First-principles data

## NaLiS (P6$_{3}$/mmc, No. 194)
DFT (PBE) results
c$_{33}$: 32.58 GPa
c$_{44}$: 22.41 GPa
Poisson's ratio (Voigt–Reuss–Hill average): 0.224
longitudinal sound velocity v$_{l}$ (polycrystalline): 5.683 km s⁻¹
speed of sound (shear waves, polycrystal): 3.391 km s⁻¹
Debye temperature (elastic): 426.0 K

## Ba$_{3}$ZrNb$_{2}$O$_{9}$ (P-3m1, No. 164)
DFT (PBE) results
c$_{33}$: 264.0 GPa
c$_{44}$: 97.06 GPa

## chalcopyrite magnesium silicon arsenide (I-42d, No. 122)
PW91 results
c$_{33}$: 68.95 GPa
c$_{44}$: 41.27 GPa
Poisson's ratio (Voigt–Reuss–Hill average): 0.293
longitudinal sound velocity v$_{l}$ (polycrystalline): 5.316 km s⁻¹
speed of sound (shear waves, polycrystal): 2.878 km s⁻¹
Debye temperature (elastic): 329.3 K

## Cu$_{2}$InAlO$_{4}$ (P-3m1, No. 164)
DFT (PBE) results
c$_{33}$: 406.8 GPa
c$_{44}$: 26.43 GPa
Poisson's ratio (Voigt–Reuss–Hill average): 0.347
longitudinal sound velocity v$_{l}$ (polycrystalline): 5.953 km s⁻¹
speed of sound (shear waves, polycrystal): 2.878 km s⁻¹
Debye temperature (elastic): 418.5 K

## CdGeBr$_{6}$ (R3, No. 146)
PBE+D3(BJ) results
c$_{33}$: 19.77 GPa
c$_{44}$: 4.53 GPa
Poisson's ratio (Voigt–Reuss–Hill average): 0.283

## CdI2-type magnesium bromide
PBE+D3(BJ) results
c$_{33}$: 22.21 GPa
c$_{44}$: 5.24 GPa
Poisson's ratio (Voigt–Reuss–Hill average): 0.257

## Hf$_{3}$SSe$_{5}$ (P3m1, No. 156)
r²SCAN+rVV10 results
c$_{33}$: 36.75 GPa
c$_{44}$: 10.81 GPa
Poisson's ratio (Voigt–Reuss–Hill average): 0.216

## YScAlN$_{3}$ (P3m1, No. 156)
DFT (PBEsol) results
c$_{33}$: 428.9 GPa
c$_{44}$: 124.9 GPa
Poisson's ratio (Voigt–Reuss–Hill average): 0.248
longitudinal sound velocity v$_{l}$ (polycrystalline): 8.569 km s⁻¹
speed of sound (shear waves, polycrystal): 4.958 km s⁻¹
Debye temperature (elastic): 731.4 K